compound	space group	system	theory	remark	result	experiment
CoLa2Ba	R3m, No. 160	-	HSE12s	-	calculated band gap 0.00 eV	-
In2BNP2	Cm	-1.5% uniaxial strain along [001]	r2SCAN	-	energy relative to the unstrained cell 1.451 meV/atom; uniaxial stress, positive in tension -1.816 GPa	-
GaScAg2SSe3	P1, No. 1	-	PET-OMat-S (machine-learned potential)	-	formation energy -0.73 eV/atom	-
PbVO2H	P4/mmm	-	SOGGA	not the ground state; doubtful	volume 11.2 Å³/atom	-
LaTaC2	R-3m	-	PBEsol	-	lowest optical phonon at the zone centre (negative if imaginary) 111.7 cm⁻¹; resistivity from phonons at 300 K (in the basal plane) 45.37 μΩ cm; resistivity from phonons at 300 K (along c) 35.01 μΩ cm; electron-phonon coupling constant λ 0.349; electrons' mean free path at 300 K 6.572 nm	-
CaSrBr2	R-3m, No. 166	-3% uniaxial deformation along [1-100]	BLYP	without LO-TO splitting	highest zone-center phonon 173 cm-1	-
RhCu2Ga	P4/mmm	-	SCAN	-	calculated band gap 0.00 eV	-
Sc4SiSe3	I4/mmm, No. 139	-	PBEsol	-	density of states within about 0.2 eV of the Fermi level 0.406 states/eV per atom	-
chalcopyrite InLiTe2	-	-	HISS+SOC	-	calculated smallest direct gap 2.245 eV	band gap 1.5 eV (tetragonal, direct)
Zn2GeSiAs4	I-42m	-	r2SCAN	doubtful: the gap is so narrow that the bands may be crossed or inverted	calculated band gap 0.06 eV	-
BaGeSb	P-6m2, No. 187	-	WC	doubtful	density of states within about 0.2 eV of the Fermi level 0.481 states/eV per atom; mean Fermi velocity 6.194 10⁵ m/s	-
P2Se3	P-3m1, No. 164	-	r2SCAN-L	doubtful: it includes the strain energy of another functional's geometry	formation energy 0.13 eV/atom	-
K3Cs3TeS2Se3	R3, No. 146	-	r2SCAN	-	volume 40.5 Å³/atom	-
MnCd2I6	P-31m, No. 162	-	LDA	-	volume 33.2 Å³/atom	-
Cd2Ru	P4/mmm, No. 123	-	rSCAN	doubtful: the cells may be in different spin or electronic states, so their differences needn't come from the stated change	density of states within about 0.2 eV of the Fermi level 0.571 states/eV per atom; mean Fermi velocity 5.129 10⁵ m/s	-
Zn2NiAg	P4/mmm, No. 123	at the lattice parameters of RhNiZn2	r2SCAN	without LO-TO splitting	highest zone-center phonon 275 cm-1	-